Calculated properties

Crystal & Symmetry & Functional & Remark & Energy of mixing from LaAu4 and LaAg4 in the I4/mmm structure [meV/atom] \\
\hline
LaAg2Au2 & Immm & PET-OMat-S (machine-learned potential) & doubtful: the cell and its end members may not have kept one structure & -40.54 \\